Simulation summary

1. rhombohedral AgCuF6 (space group R-3), (11-20) facet, 7.9 Å film: HSE06 hybrid DFT calculated smallest direct gap 1.322 eV, maximum local spin moment 0.066 Bohr magnetons
2. monoclinic CoSI (space group C2/m): evGW0@r2SCAN calculated smallest direct gap 1.380 eV
3. rhombohedral Sr2SbBr (space group R-3m), (11-20) facet, 4.7 Å film: BEEF-vdW calculated smallest direct gap 0.957 eV
4. tetragonal tin monosulfide (space group I4/m), (110) facet, 11.8 Å film: HISS calculated smallest direct gap 2.364 eV; vs measured: bulk SnS (orthorhombic, Pnma): smallest direct gap 1.3 eV (approximate)